Calculated properties

the reaction Al(iPr-amd)(C2H5)2* → Al(iPr-amd)(C2H5)* + C2H5* on Al/Co-terminated CoAl(110), iPr-amd: N,N'-diisopropylacetamidinate; harmonic transition-state theory on RPBE//rev-vdW-DF2 (remark: the saddle has no imaginary mode on a rigid slab; the reactant is unbound in this method, so this means little); log10 of the forward rate constant in s⁻¹ at 200 °C 7.2; log10 of the forward rate constant in s⁻¹ at 300 °C 7.9; log10 of the forward rate constant in s⁻¹ at 400 °C 8.4
cleavage of hydrogen from surface-bound C2H5, with C2H4 and H both staying adsorbed, on C54-TiSi2(111) terminated by silicon; harmonic transition-state theory on r2SCAN+rVV10//rev-vdW-DF2 (remark: the same calculation in rev-vdW-DF2 missed its lab check on barriers); log10 of the forward rate constant in s⁻¹ at 200 °C -1.9; log10 of the forward rate constant in s⁻¹ at 300 °C 0.6; log10 of the forward rate constant in s⁻¹ at 400 °C 2.3; log10 of the backward rate constant in site⁻¹ s⁻¹ at 300 °C and unit coverages 3.6
dissociation step BOC(CF3)(CHC(CF3)(O))(a) → hfac(a) + B(a) at the (0001) face of Ru, hfac: hexafluoroacetylacetonate; harmonic transition-state theory on RPBE//rev-vdW-DF2 (remark: the barrier may be too low, as DFT didn't follow the whole path); log10 of the forward rate constant in s⁻¹ at 200 °C -0.3; log10 of the forward rate constant in s⁻¹ at 300 °C 1.9; log10 of the forward rate constant in s⁻¹ at 400 °C 3.5; log10 of the backward rate constant in site⁻¹ s⁻¹ at 300 °C and unit coverages 6.6
Si2H6* → 2 SiH3* on Si-precovered Ir(111) (7.8 Si/nm²), 1.03 nm² of surface per periodic cell; harmonic transition-state theory on r2SCAN+rVV10//rev-vdW-DF2 (remark: the same calculation in rev-vdW-DF2 missed its lab check on clean surfaces' barriers); log10 of the forward rate constant in s⁻¹ at 200 °C 5.0; log10 of the forward rate constant in s⁻¹ at 300 °C 6.1; log10 of the forward rate constant in s⁻¹ at 400 °C 6.8; log10 of the backward rate constant in site⁻¹ s⁻¹ at 300 °C and unit coverages -7.4; log10 γ at 300 °C, γ = reaction probability per gas-surface collision -5.8
the reaction Al(C2H5)Br2* → Al(C2H5)Br* + Br* on Al-terminated Al3Ta(110); harmonic transition-state theory on RPBE//rev-vdW-DF2 (remark: no saddle was found on the path); log10 of the forward rate constant in s⁻¹ at 200 °C 10.3; log10 of the forward rate constant in s⁻¹ at 300 °C 11.0; log10 of the forward rate constant in s⁻¹ at 400 °C 11.4; log10 γ at 300 °C, γ = reaction probability per gas-surface collision 0.0
breakdown of Mo(PF2)(PF3)3 already adsorbed on molybdenum (110) into Mo(PF3)3* and PF2*; harmonic transition-state theory on RPBE//rev-vdW-DF2; log10 of the forward rate constant in s⁻¹ at 200 °C 4.8; log10 of the forward rate constant in s⁻¹ at 300 °C 6.2; log10 of the forward rate constant in s⁻¹ at 400 °C 7.2; log10 of the backward rate constant in site⁻¹ s⁻¹ at 300 °C and unit coverages 1.7
reaction Ti(CH3CH(CH3)O)4* + H* → Ti(CH3CH(CH3)O)3* + CH3CH(CH3)OH* on Al-terminated γ-TiAl(110); harmonic transition-state theory on r2SCAN+rVV10//rev-vdW-DF2 (remark: the same calculation in rev-vdW-DF2 missed its lab check on barriers; the slab's lower magnetic state isn't used); common logarithm of the rate constant of the forward reaction in s⁻¹ per site, at 200 °C and unit coverages -8.9; common logarithm of the rate constant of the forward reaction in s⁻¹ per site, at 300 °C and unit coverages -4.7; common logarithm of the rate constant of the forward reaction in s⁻¹ per site, at 400 °C and unit coverages -1.7; log10 of the backward rate constant in site⁻¹ s⁻¹ at 300 °C and unit coverages 6.3
CH2CCHCCH2(ads) → CH2CCHCCH(ads) + H(ads) on NiSi(111) with mixed Ni/Si termination; harmonic transition-state theory on rev-vdW-DF2 (remark: this method missed its lab check on barriers; the surface itself rearranges); log10 of the forward rate constant in s⁻¹ at 200 °C 0.5; log10 of the forward rate constant in s⁻¹ at 300 °C 2.7; log10 of the forward rate constant in s⁻¹ at 400 °C 4.2; log10 of the backward rate constant in site⁻¹ s⁻¹ at 300 °C and unit coverages -0.1
Co(CO)3(NO)* → Co(CO)2(NO)* + CO* on Si-terminated CoSi2(111); harmonic transition-state theory on rev-vdW-DF2 (remark: this method missed its lab check on barriers; the saddle is mainly another motion than the bond's breaking; a reactant or product has no intact minimum); log10 of the forward rate constant in s⁻¹ at 200 °C 6.0; log10 of the forward rate constant in s⁻¹ at 300 °C 7.1; log10 of the forward rate constant in s⁻¹ at 400 °C 7.8; log10 γ at 300 °C, γ = reaction probability per gas-surface collision -6.6
step Al(acac)_ad → Al_ad + acac_ad on the Rh(211) slab, acac: acetylacetonate; harmonic transition-state theory on rev-vdW-DF2 (remark: this method missed its lab check on barriers); log10 of the forward rate constant in s⁻¹ at 200 °C -4.7; log10 of the forward rate constant in s⁻¹ at 300 °C -1.6; log10 of the forward rate constant in s⁻¹ at 400 °C 0.7; log10 of the backward rate constant in site⁻¹ s⁻¹ at 300 °C and unit coverages 4.7
CH3CHCH2N(CH3)CH3* → CH3CHCHN(CH3)CH3* + H* on the Al-terminated θ-CuAl2(001) surface; harmonic transition-state theory on rev-vdW-DF2 (remark: this method missed its lab check on barriers); log10 of the forward rate constant in s⁻¹ at 200 °C 1.2; log10 of the forward rate constant in s⁻¹ at 300 °C 3.5; log10 of the forward rate constant in s⁻¹ at 400 °C 5.2; log10 of the backward rate constant in site⁻¹ s⁻¹ at 300 °C and unit coverages 6.3
the reaction TiCp(NH)Cl2* → TiCpCl2* + NH* on N/Ti-terminated TiN(100); harmonic transition-state theory on r2SCAN+rVV10//rev-vdW-DF2 (remark: the same calculation in rev-vdW-DF2 missed its lab check on barriers; a lower path, on which other bonds change too, may exist; a much lower path may exist); log10 of the forward rate constant in s⁻¹ at 200 °C -10.3; log10 of the forward rate constant in s⁻¹ at 300 °C -6.5; log10 of the forward rate constant in s⁻¹ at 400 °C -3.9; log10 of the backward rate constant in site⁻¹ s⁻¹ at 300 °C and unit coverages -1.2
reaction SiH2SiH2* → 2 SiH2* on Co/Si-terminated CoSi(100) precovered with 12.8 Si per nm², 1.17 nm² of surface per periodic cell; harmonic transition-state theory on RPBE//rev-vdW-DF2 (remark: the surface itself rearranges); log10 of the forward rate constant in s⁻¹ at 200 °C 0.5; log10 of the forward rate constant in s⁻¹ at 300 °C 2.7; log10 of the forward rate constant in s⁻¹ at 400 °C 4.3
NbH2* → NbH* + H* on the Si-terminated NbSi2(10-12) surface; harmonic transition-state theory on r2SCAN+rVV10//rev-vdW-DF2 (remark: the same calculation in rev-vdW-DF2 missed its lab check on barriers; the surface itself rearranges); log10 of the forward rate constant in s⁻¹ at 200 °C 8.3; log10 of the forward rate constant in s⁻¹ at 300 °C 9.1; log10 of the forward rate constant in s⁻¹ at 400 °C 9.7; log10 of the backward rate constant in site⁻¹ s⁻¹ at 300 °C and unit coverages 9.2
the reaction MoCl2* + H* → MoCl* + HCl* on Si-terminated hexagonal MoSi2(10-11); harmonic transition-state theory on RPBE//rev-vdW-DF2 (remark: a bond is so stretched that an adsorbate may be little more than its pieces; the saddle is only one stage's, and another may be higher; the path may not begin at the reactant's pose; DFT didn't follow the whole path); common logarithm of the rate constant of the forward reaction in s⁻¹ per site, at 200 °C and unit coverages 0.7; common logarithm of the rate constant of the forward reaction in s⁻¹ per site, at 300 °C and unit coverages 2.9; common logarithm of the rate constant of the forward reaction in s⁻¹ per site, at 400 °C and unit coverages 4.4
reaction AlH3(N(CH3)3)* → AlH2(N(CH3)3)* + H* on Al-terminated RuAl(100) precovered with 1.9 tmm per nm², 1.07 nm² cell, tmm: trimethylenemethane; harmonic transition-state theory on r2SCAN+rVV10//rev-vdW-DF2 (remark: the same calculation in rev-vdW-DF2 missed its lab check on clean surfaces' barriers; may be too fast, as any rise to the separated fragments isn't counted); log10 of the forward rate constant in s⁻¹ at 200 °C 2.7; log10 of the forward rate constant in s⁻¹ at 300 °C 4.5; log10 of the forward rate constant in s⁻¹ at 400 °C 5.8; log10 of the reactive uptake coefficient at 300 °C, excluding site blocking by the layer 0.0
AlH(CH3)Br(ads) → Al(CH3)Br(ads) + H(ads) on Al3Sc(111) with mixed Al/Sc termination; harmonic transition-state theory on rev-vdW-DF2 (remark: this method missed its lab check on barriers); log10 of the forward rate constant in s⁻¹ at 200 °C 13.0; log10 of the forward rate constant in s⁻¹ at 300 °C 13.1; log10 of the forward rate constant in s⁻¹ at 400 °C 13.1; log10 of the backward rate constant in site⁻¹ s⁻¹ at 300 °C and unit coverages 9.8; log10 γ at 300 °C, γ = reaction probability per gas-surface collision 0.0
CHNH2(ads) → CHNH(ads) + H(ads) on Si-terminated IrSi(011) (axes b < a < c); harmonic transition-state theory on RPBE//rev-vdW-DF2; log10 of the forward rate constant in s⁻¹ at 200 °C 5.4; log10 of the forward rate constant in s⁻¹ at 300 °C 6.7; log10 of the forward rate constant in s⁻¹ at 400 °C 7.7; log10 of the backward rate constant in site⁻¹ s⁻¹ at 300 °C and unit coverages 2.2
dissociation of adsorbed Mo(NH2)F4 into adsorbed Mo(NH)F4 and H on Mo/N-terminated β-Mo2N(001); harmonic transition-state theory on rev-vdW-DF2 (remark: this method missed its lab check on barriers); log10 of the forward rate constant in s⁻¹ at 200 °C 1.8; log10 of the forward rate constant in s⁻¹ at 300 °C 3.8; log10 of the forward rate constant in s⁻¹ at 400 °C 5.2; log10 of the backward rate constant in site⁻¹ s⁻¹ at 300 °C and unit coverages 1.6
CHCHCHCHCH(ads) → CHCHCCHCH(ads) + H(ads) on Si-terminated PtSi(011) (axes b < a < c); harmonic transition-state theory on optB88-vdW//rev-vdW-DF2 (remark: the same calculation in rev-vdW-DF2 missed its lab check on barriers); log10 of the forward rate constant in s⁻¹ at 200 °C 3.9; log10 of the forward rate constant in s⁻¹ at 300 °C 5.4; log10 of the forward rate constant in s⁻¹ at 400 °C 6.5; log10 of the backward rate constant in site⁻¹ s⁻¹ at 300 °C and unit coverages 5.6
reaction dmap* → CH3N(CH3)CHCH(CH3)O* + H* on Si-terminated NiSi2(111), dmap: 1-dimethylamino-2-propoxide; harmonic transition-state theory on RPBE//rev-vdW-DF2 (remark: the barrier may be too low, as DFT didn't follow the whole path); log10 of the forward rate constant in s⁻¹ at 200 °C 4.5; log10 of the forward rate constant in s⁻¹ at 300 °C 6.3; log10 of the forward rate constant in s⁻¹ at 400 °C 7.5; log10 of the backward rate constant in site⁻¹ s⁻¹ at 300 °C and unit coverages 8.4
WOCl(ads) → WCl(ads) + O(ads) on Si-terminated tetragonal WSi2(112); harmonic transition-state theory on rev-vdW-DF2 (remark: this method missed its lab check on barriers; a much lower path may exist); log10 of the forward rate constant in s⁻¹ at 200 °C -0.4; log10 of the forward rate constant in s⁻¹ at 300 °C 2.0; log10 of the forward rate constant in s⁻¹ at 400 °C 3.6
reaction Ni(tmeda)Cl* + AlH(CH3)2Cl* → NiH(tmeda)Cl* + Al(CH3)2Cl* on Al/Ni-terminated NiAl(110), tmeda: tetramethylethylenediamine; harmonic transition-state theory on rev-vdW-DF2 (remark: this method missed its lab check on barriers; an earlier saddle may be higher; further bonds break past the saddle); common logarithm of the rate constant of the forward reaction in s⁻¹ per site, at 200 °C and unit coverages 13.0; common logarithm of the rate constant of the forward reaction in s⁻¹ per site, at 300 °C and unit coverages 13.1; common logarithm of the rate constant of the forward reaction in s⁻¹ per site, at 400 °C and unit coverages 13.1; log10 of the backward rate constant in site⁻¹ s⁻¹ at 300 °C and unit coverages 6.1
CHC* → C2* + H* on the Al-terminated Al3Ti(110) surface; harmonic transition-state theory on r2SCAN+rVV10//rev-vdW-DF2 (remark: the same calculation in rev-vdW-DF2 missed its lab check on barriers); log10 of the forward rate constant in s⁻¹ at 200 °C 1.8; log10 of the forward rate constant in s⁻¹ at 300 °C 3.8; log10 of the forward rate constant in s⁻¹ at 400 °C 5.3; log10 of the backward rate constant in site⁻¹ s⁻¹ at 300 °C and unit coverages 7.4